At the BLYP level, Au7AgCuSn3 (space group Imm2) (remark: doubtful: it includes the strain energy of another functional's geometry) shows a formation enthalpy of 0.1 eV atom⁻¹.
According to PET-OMat-S (machine-learned potential), Cu2Ag2Pt3 (space group C2/m, #12) has a formation enthalpy of 0.0 eV atom⁻¹.